Calculated properties

HfO₂(1̄11) in the monoclinic phase, hydroxylated, with 2.3 atop and 2.3 bridge-site OH per nm² and 4.6 OH per nm² exchanged for Cl, 1.31 nm² cell; r2SCAN+rVV10 (remark: from a provisional projection); arithmetic mean of the Cl-Hf ICOHP over added Cl atoms bonded to 2 Hf -3.10 eV; mean ICOBI per Cl–Hf bond, added Cl with 2 Hf neighbors 0.47